SnGaMg14 (space group P-6m2), neutral Mg vacancy (next to 12 Mg), 32-site supercell, all Δμ = 0 relative to the elemental phases
functional: LDA
remark: doubtful: it includes the strain energy of another functional's geometry
defect formation energy: 1.05 eV

ZrHf4C5 (space group I4/mmm), neutral Hf vacancy (site 2 of 2), 50-site supercell, all Δμ = 0 relative to the elemental phases
functional: HSE06
remark: doubtful: it includes the strain energy of another functional's geometry
defect formation energy: 10.70 eV

Zr2HfN3 (space group P-6m2), neutral N self-interstitial, 48-site supercell, all Δμ = 0 relative to the elemental phases
functional: r2SCAN+rVV10
remark: doubtful: it includes the strain energy of another functional's geometry
defect formation energy: 2.63 eV

Al8Ir2Mo (space group Immm), neutral Al-on-Ir antisite defect, 44-site supercell, all Δμ = 0 relative to the elemental phases
functional: r2SCAN+rVV10
defect formation energy: 4.37 eV

Pt9Fe2Cr (space group P4/mmm), neutral Cr-on-Pt antisite defect (site 2 of 4), 48-site supercell, all Δμ = 0 relative to the elemental phases
functional: r²SCAN
remark: not the ground state
defect formation energy: 0.13 eV

Pt9VSc2 (space group P4/mmm), neutral Pt vacancy (site 2 of 4), 24-site supercell, all Δμ = 0 relative to the elemental phases
functional: PBEsol
defect formation energy: 1.93 eV

Zn2Ru2LaC (space group P4/mmm), neutral Ru vacancy, 24-site supercell, all Δμ = 0 relative to the elemental phases
functional: PBEsol
defect formation energy: 2.31 eV

Zn2CuPt2Ti2Mg (space group P-4m2), neutral Zn-on-Ti antisite defect, 32-site supercell, all Δμ = 0 relative to the elemental phases
functional: PBEsol
defect formation energy: 0.93 eV

VMo3S5Se3 (space group Pm), neutral vanadium-on-Se antisite defect (site 2 of 3), 24-site supercell, all Δμ = 0 relative to the elemental phases
functional: LDA
remark: doubtful: it includes the strain energy of another functional's geometry
defect formation energy: 2.78 eV

LaZr2Ir2 (space group I4/mmm), neutral Ir interstitial, 25-atom cell, from the pure elements
functional: HSE06
remark: doubtful: it includes the strain energy of another functional's geometry
defect formation energy: -0.49 eV

MoVNb2 (space group Fm-3m), neutral Nb-on-Mo antisite defect, 32-site supercell, all Δμ = 0 relative to the elemental phases
functional: PBEsol
defect formation energy: 0.39 eV

BiSbTe (space group Pnma), neutral Bi-on-Te antisite defect, 24-site supercell, all Δμ = 0 relative to the elemental phases
functional: LDA
remark: doubtful: it includes the strain energy of another functional's geometry
defect formation energy: 0.63 eV